Calculated properties

When a (10-13)-oriented surface of hexagonal NiTh2P2 (P63/mmc, hexagonal) (without spin polarization) is calculated with r²SCAN, the surface energy is 1.5 J/m2.
When a (102)-oriented surface of orthorhombic RuY2 (Pnma, orthorhombic) is calculated with r²SCAN, the surface energy is 1.1 J/m2.